DFT results

formula & space group & system & theory & remark & result \\
\hline
Mo (molybdenum) & Im$\bar{3}$m & solute element Ru at the (110)-oriented free surface, (5 4 $\bar{1}$) vicinal slab, no reconstruction, steps ∥ [1$\bar{1}$1], terraces 11.5 Å across, 1 Ru/8.1 Å of step, Ru-for-Mo substitution in the surface layer at mid-terrace & r2SCAN+rVV10 on rescaled PBEsol geometries & - & local magnetic moment on Ru 0.0 μ_B \\
NH/MoSi$_2$(110) adlayer (tetragonal, Mo/Si-terminated substrate) & - & periodic surface cell of 1.25 square nanometres & r2SCAN+rVV10//rev-vdW-DF2 & not checked against measurements; the surface itself rearranges; may be too high, as it was run without spin; may be far too high, as forms that rebuild the surface were set aside & adsorbate formation energy averaged over the layer, 14.4 nm⁻², with chemical potentials set by NH$_3$(g) and H$_2$(g) 0.11 eV \\
clean (0001) surface of ruthenium & - & C atom (bonded to 3 H and C) of intact adsorbed acetylacetone (enol), θ = 0.99 nm⁻² & r2SCAN ΔSCF on r2SCAN+rVV10 geometries & not checked against measurements & core-level C 1s binding-energy shift (relative to C bonded to 3 H and C in gaseous Hacac, 1.49 Å from its heavy neighbour, after adding the adsorbate-free surface's work function) -1.35 eV; initial-state part of the C 1s shift (relative to C bonded to 3 H and C in gaseous Hacac, 1.49 Å from its heavy neighbour, after adding the adsorbate-free surface's work function) 1.36 eV; final-state (screening) part of the C 1s shift (relative to C bonded to 3 H and C in gaseous Hacac, 1.49 Å from its heavy neighbour, after adding the adsorbate-free surface's work function) -2.71 eV \\
electron-induced heterolytic cleavage IrOF$_4$ → IrOF$_3$⁺ + F⁻ in the gas phase & - & - & CCSD(T)//ωB97X-D3(BJ) & not checked against measurements; some of this molecule's thresholds have a large triples correction & thermochemical threshold at 0 K 10.60 eV \\
SiO$_2$ (amorphous, dried, strained and exposed Si, free OH: 1.4/nm²) & - & O atom (in C5H7O2; bonded to C, and to Si of the surface; O-C 1.30 Å, O-surface Si 1.74 Å) of reacted acetylacetone (enol) (split into C5H7O2 (on Si) and H (on O)), θ = 0.69 nm⁻² & r2SCAN ΔSCF on r2SCAN+rVV10 geometries & not checked against measurements; one small patch, and a learned potential made the glass; the surface is metastable, as it has a lower form; other products may be lower & O 1s binding energy minus that of O bonded to C in gaseous acetylacetone 1.96 eV; initial-state part of the O 1s shift (relative to O bonded to C in gaseous Hacac) 2.57 eV; final-state (screening) part of the O 1s shift (relative to O bonded to C in gaseous Hacac) -0.61 eV \\
gas-phase reaction LaCp2(OEt) → LaCp2 + OEt & - & - & CCSD(T)//PBE0-D3(BJ) & not checked against measurements; a large T1 diagnostic & bond strength as the dissociation enthalpy at T = 298 K 478.2 kJ mol⁻¹ \\
gas-phase reaction In(NMe2)(OH)2 → In(NMe2)(OH) + OH & - & - & a collision-limit estimate on PBE0-D3(BJ) & not checked against measurements & upper bound on log10(k∞/s⁻¹) at 200 °C -18.2; upper bound on log10(k∞/s⁻¹) at 300 °C -11.8; upper bound on log10(k∞/s⁻¹) at 400 °C -7.3 \\
amorphous In-Ga oxide (In:Ga = 3:1) & - & In atom (bonded to 5 O at 2.08 to 2.24 Å), defect-free, quenched sample 3 & r2SCAN & such values missed their lab check, which had only other elements; a learned potential made the glass & ¹¹⁵In nuclear quadrupole coupling constant (C_Q) -195 MHz; asymmetry parameter of the nuclear quadrupole interaction 0.57 \\